Calculated properties

With r2SCAN+rVV10, we obtain for C36H30Ge2O2 in P-1 a Bader partial charge averaged over Ge sites of 1.79 e, a Bader partial charge averaged over H sites of 0.05 e, a Bader partial charge averaged over C sites of -0.11 e and a Bader partial charge averaged over O sites of -0.67 e.

Calculations on Ta5Cr in C2/m with r²SCAN yield a Bader partial charge averaged over Ta sites of 0.05 e and a Bader partial charge averaged over Cr sites of -0.26 e.

With r²SCAN, we obtain for Pt2Cu5Au2 in C2/m a Bader partial charge averaged over Pt sites of -0.45 e, a Bader partial charge averaged over Cu sites of 0.30 e and a Bader partial charge averaged over Au sites of -0.30 e.

With r2SCAN+rVV10, we obtain for Bi2AcNa3Te6 in C2/m a Bader partial charge averaged over Na sites of 0.85 e, a Bader partial charge averaged over Bi sites of 0.89 e, a Bader partial charge averaged over Ac sites of 1.91 e and a Bader partial charge averaged over Te sites of -1.04 e.

With r²SCAN, we obtain for AlTi4Se8 in F-43m a Bader partial charge averaged over Al sites of 2.21 e, a Bader partial charge averaged over Ti sites of 1.64 e and a Bader partial charge averaged over Se sites of -1.10 e.

With r²SCAN, we obtain for Cu2Sc in I4/mmm a Bader partial charge averaged over Sc sites of 1.51 e and a Bader partial charge averaged over Cu sites of -0.76 e.

With r²SCAN, we obtain for lithium tellurate (Li2TeO4) in P4122 a Bader partial charge averaged over Li sites of 0.91 e, a Bader partial charge averaged over Te sites of 3.37 e and a Bader partial charge averaged over O sites of -1.30 e.

Calculations on C15H9Br3N2O2 in P1 with r2SCAN+rVV10 yield a Bader partial charge averaged over C sites of 0.26 e, a Bader partial charge averaged over H sites of 0.14 e, a Bader partial charge averaged over O sites of -1.23 e, a Bader partial charge averaged over N sites of -1.33 e and a Bader partial charge averaged over Br sites of -0.02 e.

Calculations on Ga12Ni6Sr in R-3m with r²SCAN yield a Bader partial charge averaged over Sr sites of 1.39 e, a Bader partial charge averaged over Ni sites of -0.51 e and a Bader partial charge averaged over Ga sites of 0.14 e.

With r²SCAN, we obtain for NiFeSb4 in P2/m a Bader partial charge averaged over Fe sites of 0.02 e, a Bader partial charge averaged over Ni sites of -0.25 e and a Bader partial charge averaged over Sb sites of 0.06 e.

Calculations on TlGeTaS5 in P-1 with r²SCAN yield a Bader partial charge averaged over Tl sites of 0.72 e, a Bader partial charge averaged over Ge sites of 1.42 e, a Bader partial charge averaged over Ta sites of 2.21 e and a Bader partial charge averaged over S sites of -0.87 e.

Calculations on C10H14B2Cl4N2O4Pt in P-1 with r2SCAN+rVV10 yield a Bader partial charge averaged over Cl sites of -0.53 e.